{"compound": "Cl2FHK4", "space_group": "P2/m, No. 10", "method": "r2SCAN+rVV10", "calculated min. direct gap [eV]": 4.89}
{"compound": "Cs2NbBr5Cl", "space_group": "I4mm", "method": "HSE", "calculated min. direct gap [eV]": 1.52}
{"compound": "Rb3CeBi2Te6", "space_group": "C2/m", "method": "HSE", "calculated min. direct gap [eV]": 2.41}
{"compound": "AsCs2H3O8Se", "space_group": "P-1, No. 2", "method": "HSE", "calculated min. direct gap [eV]": 6.14, "bandgap calculated with spin–orbit coupling (SOC) [eV]": 6.08}